DFT results

Q: What does rev-vdW-DF2 give for δ-Ni2Si(100), Ni termination, with F in a subsurface interstitial site (axes b < a < c, the most weakly bound atom of an adsorbed layer of 5.7 F atoms/nm² (3 per cell), with the others left on the surface, most stable site up to 2.15 Å deep) (remark: this method missed its lab check on pure metals)?
A: The energy with respect to surface-adsorbed F is 2.89 eV.